Ru(0001)-(2×2) with 0.25 ML of O in hcp sites, surface Ru atom (bonded to H, O and 9 Ru; 1.1 Å below the adsorbate-free surface's top heavy atom; one of 2 alike) beside reacted B2H6 (split into B2H5 (on Ru) and H (on Ru)), adsorbate coverage of 0.99 per nm²
functional: RPBE ΔSCF on r2SCAN+rVV10 geometries
remark: its lab check passed, but had no case like this; other products may be lower
Ru 3d5/2 core-level binding energy (CLBE, Fermi-level reference, aligned to one measured peak): 280.07 eV
Ru 3d5/2 chemical shift referenced to the substrate's own Ru 3d5/2 line: 0.07 eV